First-principles data

Formula	Symmetry	Case	Theory	Remark	Result
Hg₂Zn₃Se₄Te	Imm2, No. 44	-	hybrid DFT (HSE06)	-	theoretical min. direct gap 0.663 eV
Ba₂TiSe₄(100) surface	I4/mmm, No. 139	12.3 Å slab	hybrid DFT (HSE06)	doubtful: the cell's symmetry or starting geometry may have kept it from a lower structure	theoretical min. direct gap 0.762 eV
CaTiF₆(110) surface	Fm3̄m, No. 225	11.6 Å slab	DFT (r2SCAN)	-	theoretical min. direct gap 4.240 eV
Sn₅SSe₄	I4/mmm, No. 139	-	hybrid DFT (HSE06)	doubtful: the gap is so narrow that the bands may be crossed or inverted	theoretical min. direct gap 0.027 eV
LuCuAs2	P4/nmm	(100) surface, 3.8 Å film	HSE03	doubtful	theoretical min. direct gap 0.620 eV
NaO	Immm	(010) surface, 9.7 Å film	DFT (LDA)	-	theoretical min. direct gap 1.475 eV
Ga₃Al₂N₃P₂(112̄0) surface	R3m, No. 160	5.1 Å slab	DFT (r2SCAN)	-	theoretical min. direct gap 1.194 eV
K2HF	R-3m	(10-10) surface, 6.7 Å film	hybrid DFT (HSE06)	-	theoretical min. direct gap 2.590 eV
La2AsSb	P4/mmm	(110) surface, 9.4 Å film	HISS+SOC	doubtful: the gap is so narrow that the bands may be crossed or inverted	theoretical min. direct gap 0.059 eV
Sc₂S₂Se	Immm, No. 71	-	hybrid DFT (HSE06)	-	theoretical min. direct gap 2.595 eV
BSe	Fmm2, No. 42	two-dimensional (2D) nanosheet, 2-layer	HSE06+D3	doubtful: the cell may not be fully relaxed	theoretical min. direct gap 3.910 eV; direction-averaged hole mass mh (harmonic mean) 6.618 mₑ
Be₂SeTe(110) surface	I4̄2d, No. 122	11.4 Å slab	DFT (PBEsol)	-	theoretical min. direct gap 2.377 eV
BeCdHgTe₃	Cm, No. 8	-	hybrid DFT (HSE06)	-	theoretical min. direct gap 1.488 eV; direction-averaged hole mass mh (harmonic mean) 0.231 mₑ
Cu2HgSiSeTe3	Cm	-	OFR2	doubtful: the gap is so narrow that the bands may be crossed or inverted	theoretical min. direct gap 0.072 eV
wurtzite-derived Mg2SbN3	Cmc21	(110) surface, 5.1 Å film	PBEsol+D3(BJ)	-	theoretical min. direct gap 0.945 eV
K2MgSnTe4	I-42m	(100) surface, 17.1 Å film	hybrid DFT (HSE06)	-	theoretical min. direct gap 1.984 eV